Computed values

Within r²SCAN+rVV10, tetragonal Ag2IrNiCu2Al2 [P-4m2] (remark: doubtful: it includes the strain energy of another functional's geometry) is found to have a ΔHf of -0.13 eV/atom.

trigonal BaLaPd2Ga2 [P-3m1] was studied in optB88-vdW, where its computed band-gap energy equals 0.00 eV.

tetragonal LuMo5 [P4/mmm] was studied in r²SCAN (remark: without LO-TO splitting), where its top zone-centre optical mode equals 264 cm-1.

Cu3Au-type MnNi3 (+1.6% biaxial strain in the (001) plane) was studied in optB88-vdW, where its density of states N(E) averaged over approximately EF ± 0.2 eV equals 1.081 states/eV per atom, its avg. Fermi velocity vF equals 2.468 10⁵ m/s, its spin polarisation in the vicinity of the Fermi level equals 2.08 %, its maximum local spin moment equals 3.202 μ_B, its energy relative to the unstrained structure equals 3.728 meV per atom and its direction-averaged in-plane stress σip (positive for tension) equals 3.314 GPa. As measured, unstrained MnNi3 (Pm-3m) has an ordered moment of 3.2 μB (for Mn, ordered alloy).

hexagonal Ta5MoN6 [P-6] was studied in r²SCAN, where its ΔHf equals -1.15 eV/atom.

Within r²SCAN, trigonal InGa2Al3As6 [P3m1] (+4.5% biaxial strain in the (0001) plane) is found to have a frequency of the lowest Γ-point optical mode (negative values denote imaginary frequencies) of 36.64 cm-1.

Ba2CuAu [R3m] (on the lattice of Ba2CuZn) was studied in r²SCAN, where its density of states N(E) averaged over approximately EF ± 0.2 eV equals 0.677 states/eV per atom, its avg. Fermi velocity vF equals 3.505 10⁵ m/s, its polarization-averaged intraband plasma energy equals 2.495 eV, its ab-plane unscreened plasma frequency equals 2.427 eV, its c-axis Drude plasma frequency equals 2.625 eV and its bulk resistivity × MFP, directional mean equals 38.96 10⁻¹⁶ Ω m².

monoclinic ordered KLu2Ta0.5Nb0.5O6 [Cm] was studied in rev-vdW-DF2, where its computed band-gap energy equals 3.42 eV.